Calculated properties

* InGaZnO₄ with an amorphous structure, Ga atom (bonded to 4 O; 3.52 Å from the defect) at an O vacancy holding two H (charge 0; as one H on metal and a hydroxyl; the missing O was bonded to 3 In; nearest metals In at 2.0 Å, In at 2.1 Å, In at 2.3 Å, Zn at 3.0 Å and Zn at 3.2 Å): LAK on r²SCAN geometries (remark: such values missed their lab check; a learned potential made the glass; it may ionize in a larger cell; includes a lasting rearrangement of the glass) ⁷¹Ga QCC (C_Q) 26.4 MHz